First-principles data

Au₃Sb₂ (R3̄m, No. 166), (112̄0) facet, 4.0 Å film | rev-vdW-DF2 | DOS near EF (about ±0.2 eV) 0.491 states/eV per atom